When In–As bond cleavage in InCl2(H2O)-AsH2 (a cluster model of InAs) by HBr in aqueous solution (via initial addition of the incoming ligand to the metal, 1 M etchant as a preformed complex, 3 added explicit waters) is calculated with r2SCAN-D4/SMD//B3LYP-D4 (remark: this method missed its lab check; the change with temperature is unreliable; the metal has fewer neighbors than in many solids, so may react far more easily than its film; the metal may hold too few waters; ωB97M-V's barriers on metals are below measured ones), the log10 of the Eyring rate per bond in s⁻¹ (80 °C, 1 mol/L of preassociated etchant) is 6.1.

We ran transition-state theory on optB88-vdW//r2SCAN+rVV10 on the reaction Ru(chd)(CO)2* + H2 → RuH(CO)2(chd·H)* on amorphous SiO2 with 4.1 OH per nm², carrying the product of Ru(chd)(CO)3 → Ru(chd)(CO)2* + CO (10 Pa gas pressure, 1.45 nm² cell) (remark: not checked against measurements; one patch of a glass that a learned potential made; the precursor's own reaction is doubtful; the product can fall back, so it assumes a further step that takes 1 s; the slab has a lower form; with estimated vibrations) and found that its log10 of the net rate per site in s⁻¹, ignoring competing reactions (150 °C) is -14.3, its log10 of the net rate per site in s⁻¹, ignoring competing reactions (250 °C) is -11.6, its log10 of the net rate per site in s⁻¹, ignoring competing reactions (350 °C) is -11.5 and its log10 of the net rate per site in s⁻¹, ignoring competing reactions (450 °C) is -11.6.

We ran DD-r2SCAN on a silicon dopant on a zirconium site in monoclinic ZrO2 (total magnetic moment 1 μB for q = -1 and 0 μB for q = -2) (remark: a lower electronic state was found; such values missed their lab check) and found that its vertical photoionization energy (electron release from charge -2) is 1.77 eV.

We ran LAK on r2SCAN geometries on an O atom (bonded to 1 In and 3 Zn; 3.18 Å from the defect) at an O vacancy (charge 0; the missing O was bonded to 1 In, 1 Ga and 2 Zn; nearest metals Ga at 1.7 Å, In at 1.9 Å, Zn at 2.0 Å, Zn at 2.6 Å and Ga at 2.8 Å) in amorphous In-Ga-Zn oxide (In:Ga:Zn = 2:1:3) (remark: such values missed their lab check; a learned potential made the glass; it may ionize in a larger cell) and found that its quadrupole coupling C_Q of ¹⁷O is 2.77 MHz.

When the reaction MoF6 → MoF5* + F* on bare noncrystalline Al2O3 (10 Pa gas pressure, 1.11 nm² cell) is calculated with transition-state theory on r2SCAN+rVV10 (remark: this method missed its lab check on sticking probabilities; a higher saddle may lie on the way; one patch of a glass that a learned potential made; the adsorbed molecule has a nearly broken bond; the product can fall back, so it assumes a further step that takes 1 s), the log10 of the net rate per site in s⁻¹, ignoring competing reactions (150 °C) is 1.0, the log10 of the net rate per site in s⁻¹, ignoring competing reactions (250 °C) is 1.1, the log10 of the net rate per site in s⁻¹, ignoring competing reactions (350 °C) is 1.2 and the log10 of the net rate per site in s⁻¹, ignoring competing reactions (450 °C) is 1.3.

We ran r2SCAN+rVV10 on the band of the torsion of NH2 bonded to Ga (mixed with the Ga-N stretch of NH2 bonded to Ga; the 2nd highest in wavenumber of 4 such; 2 modes per cell) on GaN(0001) covered by 3/4 ML NH2 + 1/4 ML NH3 at Ga atop sites (supercell cross-section 1.0 nm²) (remark: the slab has an unscreened polarization field) and found that its share of the named motion in the band is 51 %.

We ran r2SCAN on HSE06 geometries on a scandium dopant on a hafnium site in monoclinic HfO2 (charge 0, spin 1/2, about C1 symmetry, nucleus: O with 2 Hf at 2.14 to 2.23 Å and 1 Sc at 2.19 Å, with the most spin) (remark: a lower, rearranged state exists) and found that its quadrupole coupling eQVzz/h of ¹⁷O is -11.7 MHz and its net spin on the atom (in its Voronoi cell) is 0.681 electrons.

When the reaction N-AlEt2* + NH3 → N-AlEt(NH2)* + C2H6 (co-reactant's ligand exchange; following N-H* + AlEt3 → N-AlEt2* + C2H6; the grafted Al is bonded to one N and two NH2 of the surface) on β-Si3N4(0001) terminated with 6.0 NH2 and 6.0 NH groups per nm² (periodic surface cell, 1.50 nm²) is calculated with transition-state theory on rev-vdW-DF2//r2SCAN+rVV10 (remark: r2SCAN+rVV10 missed its lab check on barriers; a higher saddle may lie on the way; a lower path may exist), the log10 of the rate of crossing the barrier in s⁻¹ (from the gas at 1 Torr, per free site, 100 °C) is -16.4, the log10 of the rate of crossing the barrier in s⁻¹ (from the gas at 1 Torr, per free site, 200 °C) is -12.5, the log10 of the rate of crossing the barrier in s⁻¹ (from the gas at 1 Torr, per free site, 300 °C) is -9.9, the log10 of the rate of crossing the barrier in s⁻¹ (from the gas at 1 Torr, per free site, 400 °C) is -8.0, the log10 of the rate constant of crossing the barrier in s⁻¹ (from the adsorbed state, 100 °C) is -10.1 and the log10 of the rate constant of crossing the barrier in s⁻¹ (from the adsorbed state, 200 °C) is -5.4.

When polar orthorhombic (Pca2_1) Hf0.5Zr0.5O2, Y on 6.25% of cation sites, Ce on 3.12% of cation sites, compensating O vacancies on 1.56% of O sites (unstressed, disorder represented by a single Zr15Hf14Y2CeO63 quasirandom cell) is calculated with r2SCAN+rVV10, the lattice constant a is 5.268 Å, the lattice constant b is 5.069 Å and the lattice constant c is 5.103 Å.

We ran r2SCAN+rVV10//rev-vdW-DF2 on the reaction MoHCp(CO)* → MoH(Cp)* + CO* on Mo(110) (remark: the same calculation in rev-vdW-DF2 missed its lab check; only an estimate, as no saddle converged; further bonds break past the saddle) and found that its activation barrier from the adsorbed reactant is 0.96 eV.

We ran BEEF-vdW on rescaled rev-vdW-DF2 geometries on one B dopant at a first-layer W lattice site of the W(100) slab (structural relaxation displaces boron from the site) (remark: the same calculation in rev-vdW-DF2 missed its lab check on pure metals) and found that its substitution energy (B taken from gaseous BH3 minus 3/2 H2, W returned to solid W) is -1.53 eV and its segregation energy (from the like site 4.6 Å deep, negative if this site is favored) is -3.71 eV.

We ran ωB97M-V/SMD//B3LYP-D4 on the aqueous cleavage of the Ge-Ge bond of Ge(SiH3)2(OH)-GeH3 (a cluster model of SiGe) by water (3 further explicit waters, in pure water, associative path) (remark: this method missed its lab check; in ωB97M-V/SMD it lies below a neighboring minimum, so is no barrier from that side) and found that its Gibbs energy of the first transition state relative to the separated reactants (Ge-O forms and H transfer, 25 °C) is 131.9 kJ/mol, its Gibbs energy of the third transition state relative to the separated reactants (H transfer, 25 °C) is 135.6 kJ/mol and its Gibbs energy of the fourth transition state relative to the separated reactants (H transfer, 25 °C) is 131.9 kJ/mol.

We ran r2SCAN-D4//PBE0-D3(BJ) on the gas-phase reaction InBr3(PH3) → InBr3 + PH3 (remark: this method missed its lab check) and found that its bond dissociation enthalpy at 298 K is 62.5 kJ/mol.

We ran HSE on a technetium dopant on a gallium site in InGaZnO4 (space group P2/m) (ordered cations, spin moment of 3 μB in the +1 charge state and 4 μB in the 0 charge state) (remark: such values missed their lab check) and found that its relaxation energy (charge +1, from the geometry of charge 0) is 1.37 eV, its Huang Rhys factor (charge +1, from the geometry of charge 0) is 33, its effective phonon energy (charge +1, along the +1/0 configuration coordinate) is 38 meV, its effective phonon energy (charge 0, along the +1/0 configuration coordinate) is 31 meV and its emission width at 0 K (hole capture at charge 0) is 0.52 eV.

We ran ωB97X-D3(BJ) on gaseous Ir(C2H5)(CO)2 and found that its dipole moment is 3.21 D.

When one impact of a neutral 25 eV Ar atom on Cl-modified Si(100) (10.2 Cl nm⁻² added to the bare p(2×2) buckled-dimer reconstruction) (incident along the normal, on a line that passes 1.95 Å from Cl 1.1 Å below the top and 1.75 Å from Si 4.3 Å below the top, slab at 0 K, at the moment of the greatest force on the projectile) is calculated with r2SCAN+rVV10 on r2SCAN geometries (remark: not checked against measurements; one trajectory, not a mean), the potential energy (relative to the slab at rest and the projectile far away) is 13.62 eV.